Computed values

[DFT (r2SCAN)] Ti5Al2C3 (R-3m): Ti 3d contribution to N(EF) in states per eV per Ti atom = 0.51, Al 3p contribution to N(EF) in states per eV per Al atom = 0.13, C 2p contribution to N(EF) in states per eV per C atom = 0.030
[DFT (r2SCAN)] Ba2PdGa4Ge3 (P-4m2): atomic volume = 22.4 Å^3/atom
[r2SCAN+rVV10] Sb3SeS3 (P-1, no. 2): incompressibility = 17 GPa
[DFT (r2SCAN)] Ag3F4 (P6_3/m, no. 176): principal component of the electric field gradient at the silver site = 1.33 ×10²¹ V/m², asymmetry parameter of the electric field gradient at Ag = 0.94
[r2SCAN+rVV10] Rb8Br5Cl3 (R-3m, no. 166): enthalpy of formation = -2.09 eV atom⁻¹
[DFT (r2SCAN)] NbAs (P6_3/mmc, no. 194): worst-axis ρ0λ = 22.2 ×10⁻¹⁶ Ω m²
[r2SCAN+rVV10] SrLaSe2 (R-3m): CIE 1976 lightness = 41, a* coordinate in CIELAB color space = 10, yellowness (b*) = 6, C* = 11
[r2SCAN+rVV10] CsYTe4 (P4/nbm, no. 125): mean atoms-in-molecules (AIM) charge on Cs = 0.77 e, mean atoms-in-molecules (AIM) charge on Y = 1.82 e, mean atoms-in-molecules (AIM) charge on Te = -0.65 e